Compound  System  Method  Remark  Result
amorphous indium gallium zinc oxide with an atomic ratio of In:Ga:Zn = 2:1:2  Zn atom (bonded to 4 O; 3.37 Å from the defect) at interstitial H (charge +1; as a hydroxyl; nearest metals Zn at 2.5 Å, Zn at 2.5 Å, Zn at 2.5 Å, In at 2.6 Å and In at 2.7 Å)  r2SCAN  such values missed their lab check; a learned potential made the glass; the structure isn't a minimum in HSE06; the sign means little, as η is near 1  ⁶⁷Zn NQCC (C_Q) 17.6 MHz; EFG asymmetry parameter η 0.98
O(2×2)/Ru(0001) surface with hcp-site O at 1/4 ML coverage  Mo atom (in ClMoO2; bonded to 2 O and Cl, and to O of the surface) of reacted MoO2Cl2 (split into ClMoO2 (on O and Ru) and Cl (on Ru)), adsorbate coverage of 0.99 per nm²  PBEsol ΔSCF on r2SCAN+rVV10 geometries  not checked against measurements; other products may be lower; less sure for a transition metal in a compound  vacuum-referenced Mo 3d5/2 binding-energy shift (work function of the adsorbate-free surface added) vs. gas-phase MoO2Cl2 (Mo bonded to 2 O and 2 Cl) -4.15 eV